| crystal | symmetry | theory | median energy of the optical transitions [eV] |
|---|---|---|---|
| rutile GeO2 | P42/mnm | DFT (PBEsol) | 10.02 |